Calculated properties

[r²SCAN+rVV10] AlYSe3 in R3m: shear modulus of elasticity = 22 GPa, elastic modulus (E) = 56 GPa
[r²SCAN+rVV10] beta-Zr2O9P2: shear modulus of elasticity = 66 GPa, elastic modulus (E) = 174 GPa
[r²SCAN] ZnCu2SiSe4 in Pmn21: shear modulus of elasticity = 31 GPa, elastic modulus (E) = 82 GPa
[r²SCAN] SnSc3Sb2 in Cmcm: shear modulus of elasticity = 37 GPa, elastic modulus (E) = 95 GPa
[r²SCAN] Mn3Al2Ge in Cmmm: shear modulus of elasticity = 78 GPa, elastic modulus (E) = 188 GPa
[r²SCAN] WV in Pm-3m: shear modulus of elasticity = 60 GPa, elastic modulus (E) = 168 GPa
[r²SCAN] Nb2Ti2SrO6 in P4/mmm: shear modulus of elasticity = 103 GPa, elastic modulus (E) = 264 GPa
[r²SCAN+U] Re3Ni34O40 in I4/mmm: shear modulus of elasticity = 91 GPa, elastic modulus (E) = 236 GPa
[r²SCAN] In3Se2 in R-3m: shear modulus of elasticity = 19 GPa, elastic modulus (E) = 50 GPa
[r²SCAN+rVV10] BaCdBi2 in I4/mmm: shear modulus of elasticity = 23 GPa, elastic modulus (E) = 57 GPa
[r²SCAN+rVV10] Cd2CaSe2S in Cmc21: shear modulus of elasticity = 9 GPa, elastic modulus (E) = 26 GPa
[r²SCAN] ordered Hf1.5Ti0.5N in C2/m: shear modulus of elasticity = 106 GPa, elastic modulus (E) = 266 GPa
[r²SCAN+rVV10] Ti2ScN in Cmmm: shear modulus of elasticity = 76 GPa, elastic modulus (E) = 190 GPa
[LDA] ZrSiTe in P4/nmm: shear modulus of elasticity = 58 GPa, elastic modulus (E) = 140 GPa
[r²SCAN] Ru2BaGe2 in Fddd: shear modulus of elasticity = 39 GPa, elastic modulus (E) = 104 GPa
[r²SCAN] DyMgPd in P-62m: shear modulus of elasticity = 18 GPa, elastic modulus (E) = 49 GPa
[r²SCAN+U+rVV10] TiAlLiO4 in P4322: shear modulus of elasticity = 93 GPa, elastic modulus (E) = 233 GPa
[r²SCAN] Mg2ZnO3 in Immm: shear modulus of elasticity = 111 GPa, elastic modulus (E) = 274 GPa
[r²SCAN] Zn7Pd4La3 in Immm: shear modulus of elasticity = 21 GPa, elastic modulus (E) = 59 GPa
[r²SCAN+rVV10] BiMgBaF in P4/nmm: shear modulus of elasticity = 25 GPa, elastic modulus (E) = 63 GPa
[r²SCAN] TaMn3 in P3m1: shear modulus of elasticity = 103 GPa, elastic modulus (E) = 233 GPa
[PBEsol] Ti4MgO8 in F-43m: shear modulus of elasticity = 63 GPa, elastic modulus (E) = 165 GPa
[r²SCAN+U] orthorhombic MnBiO3: shear modulus of elasticity = 61 GPa, elastic modulus (E) = 161 GPa
[r²SCAN+rVV10] Hg4In5Te in R-3m: shear modulus of elasticity = 11 GPa, elastic modulus (E) = 29 GPa
[r²SCAN] FeMnB2 in Amm2: shear modulus of elasticity = 188 GPa, elastic modulus (E) = 446 GPa
[r²SCAN] YLi5S4 in P2/m: shear modulus of elasticity = 32 GPa, elastic modulus (E) = 79 GPa
[r²SCAN+U] RaCo2P2O8 in P-3: shear modulus of elasticity = 21 GPa, elastic modulus (E) = 57 GPa
[r²SCAN] BeCd2Te3 in Cmc21: shear modulus of elasticity = 20 GPa, elastic modulus (E) = 52 GPa
[r²SCAN] ordered ZnSe0.8S0.2 in I-4: shear modulus of elasticity = 31 GPa, elastic modulus (E) = 81 GPa
[r²SCAN] Mn3ReAs4 in Pm: shear modulus of elasticity = 53 GPa, elastic modulus (E) = 134 GPa
[r²SCAN+U] RuNiLaSrO6 in Pc: shear modulus of elasticity = 71 GPa, elastic modulus (E) = 186 GPa
[r²SCAN] IrNiMg in P4322: shear modulus of elasticity = 80 GPa, elastic modulus (E) = 208 GPa